The recoil ejection of O from the surface of monolayer of MoS2, then modified (added O: 0.7 per nm²) (oxygen at the very top of the slab, attached through 1 O–S bond, recoiling perpendicularly outward, 0 K, 1.40 nm² cell) was studied in r2SCAN molecular dynamics (remark: not checked against measurements; from the kinematics of one elastic head-on hit from behind, so not a sputtering threshold), where its He ion energy required to give the threshold recoil in a head-on elastic collision equals 6.44 eV, its Ne ion energy required to give the threshold recoil in a head-on elastic collision equals 4.18 eV, its Ar ion energy required to give the threshold recoil in a head-on elastic collision equals 5.04 eV, its Kr ion energy required to give the threshold recoil in a head-on elastic collision equals 7.65 eV, its Xe ion energy required to give the threshold recoil in a head-on elastic collision equals 10.6 eV and its threshold incident electron energy Eth for knock-on ejection equals 29.2 keV. The recoil ejection of Cl from the surface of initially clean Cu(111) with 4.6 Cl atoms added per nm² (momentum imparted along the outward normal to the topmost atom, Cl, held to the surface by 3 Cl-Cu bonds, 0.66 nm² surface cell at 0 K) was studied in r2SCAN molecular dynamics (remark: this method missed its lab check on differences between elements' cohesive energies; from the kinematics of one elastic head-on hit from behind, so not a sputtering threshold), where its He ion energy required to give the threshold recoil in a head-on elastic collision equals 9.87 eV, its Ne ion energy required to give the threshold recoil in a head-on elastic collision equals 3.89 eV, its Ar ion energy required to give the threshold recoil in a head-on elastic collision equals 3.61 eV, its Kr ion energy required to give the threshold recoil in a head-on elastic collision equals 4.31 eV, its Xe ion energy required to give the threshold recoil in a head-on elastic collision equals 5.37 eV and its threshold incident electron energy Eth for knock-on ejection equals 55.1 keV. The recoil ejection of F from the surface of (100)-oriented TiN with 2.8 × 10¹⁴ fluorine atoms/cm² added to its bare surface (fluorine at the very top of the slab, attached through 1 F–Ti bond, recoiling perpendicularly outward, 0 K, 0.71 nm² cell) was studied in r2SCAN molecular dynamics (remark: not checked against measurements; the fragment may still share charge with the slab where its flight was stopped; from the kinematics of one elastic head-on hit from behind, so not a sputtering threshold), where its He ion energy required to give the threshold recoil in a head-on elastic collision equals 10.8 eV, its Ne ion energy required to give the threshold recoil in a head-on elastic collision equals 6.21 eV, its Ar ion energy required to give the threshold recoil in a head-on elastic collision equals 7.10 eV, its Kr ion energy required to give the threshold recoil in a head-on elastic collision equals 10.3 eV, its Xe ion energy required to give the threshold recoil in a head-on elastic collision equals 14.0 eV and its threshold incident electron energy Eth for knock-on ejection equals 51.2 keV. The recoil ejection of Cl from the surface of Si(111):H (1 H per top Si) + 0.9 HCl/nm² (Cl atom 0.15 Å below the topmost atom, with 1 Cl-Si bond to the surface, recoil along the outward surface normal, 1.15 nm² cell, 0 K) was studied in r2SCAN molecular dynamics (remark: this method missed its lab check on differences between elements' cohesive energies; from the kinematics of one elastic head-on hit from behind, so not a sputtering threshold), where its He ion energy required to give the threshold recoil in a head-on elastic collision equals 13.1 eV, its Ne ion energy required to give the threshold recoil in a head-on elastic collision equals 5.16 eV, its Ar ion energy required to give the threshold recoil in a head-on elastic collision equals 4.79 eV, its Kr ion energy required to give the threshold recoil in a head-on elastic collision equals 5.71 eV, its Xe ion energy required to give the threshold recoil in a head-on elastic collision equals 7.13 eV and its threshold incident electron energy Eth for knock-on ejection equals 72.1 keV. Within r2SCAN molecular dynamics, the recoil ejection of O from the surface of bare MgO(100) slab (kick 25° from the outward normal at a random open azimuth to the O atom, which has 5 O-Mg bonds to the surface and is outermost, 1.41 nm² cell at 0 K) (remark: not checked against measurements; from the kinematics of one elastic head-on hit from behind, so not a sputtering threshold) is found to have a He ion energy required to give the threshold recoil in a head-on elastic collision of 19.6 eV, a Ne ion energy required to give the threshold recoil in a head-on elastic collision of 12.7 eV, an Ar ion energy required to give the threshold recoil in a head-on elastic collision of 15.3 eV, a Kr ion energy required to give the threshold recoil in a head-on elastic collision of 23.2 eV, a Xe ion energy required to give the threshold recoil in a head-on elastic collision of 32.3 eV and a threshold incident electron energy Eth for knock-on ejection of 84.3 keV. The recoil ejection of N from the surface of rearranged form of bare β-Si3N4(0001) (kick along the outward normal to the N atom, which has 3 N-Si bonds to the surface and lies 0.46 Å below the highest atom, 1.50 nm² cell at 0 K) was studied in r2SCAN molecular dynamics (remark: not checked against measurements; from the kinematics of one elastic head-on hit from behind, so not a sputtering threshold), where its He ion energy required to give the threshold recoil in a head-on elastic collision equals 16.6 eV, its Ne ion energy required to give the threshold recoil in a head-on elastic collision equals 11.9 eV, its Ar ion energy required to give the threshold recoil in a head-on elastic collision equals 14.9 eV, its Kr ion energy required to give the threshold recoil in a head-on elastic collision equals 23.4 eV, its Xe ion energy required to give the threshold recoil in a head-on elastic collision equals 33.0 eV and its threshold incident electron energy Eth for knock-on ejection equals 68.7 keV. The recoil ejection of Mo from the surface of clean (211)-oriented molybdenum surface (kick along the outward normal to the Mo atom, which has 8 Mo-Mo bonds to the surface and is outermost, 0.97 nm² cell at 0 K) was studied in r2SCAN molecular dynamics (remark: this method missed its lab check on differences between elements' cohesive energies; from the kinematics of one elastic head-on hit from behind, so not a sputtering threshold), where its He ion energy required to give the threshold recoil in a head-on elastic collision equals 46.3 eV, its Ne ion energy required to give the threshold recoil in a head-on elastic collision equals 12.4 eV, its Ar ion energy required to give the threshold recoil in a head-on elastic collision equals 8.58 eV, its Kr ion energy required to give the threshold recoil in a head-on elastic collision equals 7.16 eV, its Xe ion energy required to give the threshold recoil in a head-on elastic collision equals 7.30 eV and its threshold incident electron energy Eth for knock-on ejection equals 250 keV. Within r2SCAN molecular dynamics, the recoil ejection of Al from the surface of bare RuAl(110) slab (kick along the outward normal to the Al atom, which has 6 Al-Ru and 4 Al-Al bonds to the surface and lies 0.01 Å below the highest atom, 1.00 nm² cell at 0 K) (remark: not checked against measurements; r2SCAN probably overstates the slab's magnetism; from the kinematics of one elastic head-on hit from behind, so not a sputtering threshold) is found to have a He ion energy required to give the threshold recoil in a head-on elastic collision of 16.5 eV, a Ne ion energy required to give the threshold recoil in a head-on elastic collision of 7.57 eV, an Ar ion energy required to give the threshold recoil in a head-on elastic collision of 7.71 eV, a Kr ion energy required to give the threshold recoil in a head-on elastic collision of 10.1 eV, a Xe ion energy required to give the threshold recoil in a head-on elastic collision of 13.1 eV and a threshold incident electron energy Eth for knock-on ejection of 84.3 keV. The recoil ejection of Ge from the surface of pristine Si₀.₅Ge₀.₅(100) in the p(2×2) asymmetric-dimer configuration (kick 50° from the outward normal at a random open azimuth to the Ge atom, which has 2 Ge-Ge and 1 Ge-Si bonds to the surface and is outermost, 1.22 nm² cell at 0 K) was studied in r2SCAN molecular dynamics (remark: not checked against measurements; from the kinematics of one elastic head-on hit from behind, so not a sputtering threshold), where its He ion energy required to give the threshold recoil in a head-on elastic collision equals 56.6 eV, its Ne ion energy required to give the threshold recoil in a head-on elastic collision equals 16.5 eV, its Ar ion energy required to give the threshold recoil in a head-on elastic collision equals 12.2 eV, its Kr ion energy required to give the threshold recoil in a head-on elastic collision equals 11.3 eV, its Xe ion energy required to give the threshold recoil in a head-on elastic collision equals 12.2 eV and its threshold incident electron energy Eth for knock-on ejection equals 289 keV. The recoil ejection of O from the surface of bare α-quartz SiO2(0001), closed by siloxane bridges (kick 50° from the outward normal at a random open azimuth to the O atom, which has 2 O-Si bonds to the surface and is outermost, 1.44 nm² cell at 0 K) was studied in r2SCAN molecular dynamics (remark: not checked against measurements; from the kinematics of one elastic head-on hit from behind, so not a sputtering threshold), where its He ion energy required to give the threshold recoil in a head-on elastic collision equals 18.4 eV, its Ne ion energy required to give the threshold recoil in a head-on elastic collision equals 11.9 eV, its Ar ion energy required to give the threshold recoil in a head-on elastic collision equals 14.4 eV, its Kr ion energy required to give the threshold recoil in a head-on elastic collision equals 21.8 eV, its Xe ion energy required to give the threshold recoil in a head-on elastic collision equals 30.4 eV and its threshold incident electron energy Eth for knock-on ejection equals 79.5 keV. Within r2SCAN molecular dynamics, the recoil ejection of C from the surface of bare WC(0001), ending in W (C recoil perpendicular to and away from the surface, site 1.35 Å below the outermost atom, 6 C–W surface bonds, cell area 0.88 nm², 0 K) (remark: not checked against measurements; r2SCAN probably overstates the slab's magnetism; it probably has to squeeze past another atom; from the kinematics of one elastic head-on hit from behind, so not a sputtering threshold) is found to have a He ion energy required to give the threshold recoil in a head-on elastic collision of 16.3 eV, a Ne ion energy required to give the threshold recoil in a head-on elastic collision of 13.1 eV, an Ar ion energy required to give the threshold recoil in a head-on elastic collision of 17.2 eV, a Kr ion energy required to give the threshold recoil in a head-on elastic collision of 27.9 eV, a Xe ion energy required to give the threshold recoil in a head-on elastic collision of 39.9 eV and a threshold incident electron energy Eth for knock-on ejection of 63.2 keV. The recoil ejection of Al from the surface of bare NiAl(110) slab (kick along the outward normal to the Al atom, which has 6 Al-Ni and 4 Al-Al bonds to the surface and is outermost, 0.92 nm² cell at 0 K) was studied in r2SCAN molecular dynamics (remark: not checked against measurements; from the kinematics of one elastic head-on hit from behind, so not a sputtering threshold), where its He ion energy required to give the threshold recoil in a head-on elastic collision equals 14.3 eV, its Ne ion energy required to give the threshold recoil in a head-on elastic collision equals 6.55 eV, its Ar ion energy required to give the threshold recoil in a head-on elastic collision equals 6.67 eV, its Kr ion energy required to give the threshold recoil in a head-on elastic collision equals 8.71 eV, its Xe ion energy required to give the threshold recoil in a head-on elastic collision equals 11.3 eV and its threshold incident electron energy Eth for knock-on ejection equals 73.6 keV. Within r2SCAN molecular dynamics, the recoil ejection of F from the surface of fluorinated α-Al2O3(0001), with 15.3 bridging F per nm² (momentum imparted along the outward normal to the topmost atom, F, held to the surface by 2 F-Al bonds, 1.37 nm² surface cell at 0 K) (remark: not checked against measurements; from the kinematics of one elastic head-on hit from behind, so not a sputtering threshold) is found to have a He ion energy required to give the threshold recoil in a head-on elastic collision of 16.0 eV, a Ne ion energy required to give the threshold recoil in a head-on elastic collision of 9.23 eV, an Ar ion energy required to give the threshold recoil in a head-on elastic collision of 10.6 eV, a Kr ion energy required to give the threshold recoil in a head-on elastic collision of 15.3 eV, a Xe ion energy required to give the threshold recoil in a head-on elastic collision of 20.9 eV and a threshold incident electron energy Eth for knock-on ejection of 74.5 keV. The recoil ejection of Ge from the surface of bare Ge(100), with buckled dimers (p(2×2)) (kick along the outward normal to the Ge atom, which has 3 Ge-Ge bonds to the surface and is outermost, 1.28 nm² cell at 0 K) was studied in r2SCAN molecular dynamics (remark: this method missed its lab check on differences between elements' cohesive energies; from the kinematics of one elastic head-on hit from behind, so not a sputtering threshold), where its He ion energy required to give the threshold recoil in a head-on elastic collision equals 33.1 eV, its Ne ion energy required to give the threshold recoil in a head-on elastic collision equals 9.62 eV, its Ar ion energy required to give the threshold recoil in a head-on elastic collision equals 7.15 eV, its Kr ion energy required to give the threshold recoil in a head-on elastic collision equals 6.58 eV, its Xe ion energy required to give the threshold recoil in a head-on elastic collision equals 7.13 eV and its threshold incident electron energy Eth for knock-on ejection equals 184 keV. Within r2SCAN molecular dynamics, the recoil ejection of N from the surface of bare AlN(101̄0) slab (momentum imparted along the outward normal to the topmost atom, N, held to the surface by 3 N-Al bonds, 0.93 nm² surface cell at 0 K) (remark: not checked against measurements; from the kinematics of one elastic head-on hit from behind, so not a sputtering threshold) is found to have a He ion energy required to give the threshold recoil in a head-on elastic collision of 15.6 eV, a Ne ion energy required to give the threshold recoil in a head-on elastic collision of 11.2 eV, an Ar ion energy required to give the threshold recoil in a head-on elastic collision of 14.0 eV, a Kr ion energy required to give the threshold recoil in a head-on elastic collision of 22.0 eV, a Xe ion energy required to give the threshold recoil in a head-on elastic collision of 31.0 eV and a threshold incident electron energy Eth for knock-on ejection of 64.8 keV. Within r2SCAN molecular dynamics, the recoil ejection of Cl from the surface of initially bare monoclinic HfO2(-111), then modified (O replaced by 2 Cl: 0.8 per nm²) (Cl recoil perpendicular to and away from the surface, site 0.20 Å below the outermost atom, 2 Cl–Hf surface bonds, cell area 1.31 nm², 0 K) (remark: not checked against measurements; the fragment may still share charge with the slab where its flight was stopped; from the kinematics of one elastic head-on hit from behind, so not a sputtering threshold) is found to have a He ion energy required to give the threshold recoil in a head-on elastic collision of 17.5 eV, a Ne ion energy required to give the threshold recoil in a head-on elastic collision of 6.92 eV, an Ar ion energy required to give the threshold recoil in a head-on elastic collision of 6.42 eV, a Kr ion energy required to give the threshold recoil in a head-on elastic collision of 7.66 eV, a Xe ion energy required to give the threshold recoil in a head-on elastic collision of 9.56 eV and a threshold incident electron energy Eth for knock-on ejection of 94.6 keV. Within r2SCAN molecular dynamics, the recoil ejection of Cl from the surface of initially bare W(110), then modified (added Cl: 4.7 per nm²) (kick along the outward normal to the Cl atom, which has 3 Cl-W bonds to the surface and is outermost, 0.85 nm² cell at 0 K) (remark: this method missed its lab check on differences between elements' cohesive energies; from the kinematics of one elastic head-on hit from behind, so not a sputtering threshold) is found to have a He ion energy required to give the threshold recoil in a head-on elastic collision of 11.9 eV, a Ne ion energy required to give the threshold recoil in a head-on elastic collision of 4.68 eV, an Ar ion energy required to give the threshold recoil in a head-on elastic collision of 4.34 eV, a Kr ion energy required to give the threshold recoil in a head-on elastic collision of 5.18 eV, a Xe ion energy required to give the threshold recoil in a head-on elastic collision of 6.46 eV and a threshold incident electron energy Eth for knock-on ejection of 65.7 keV.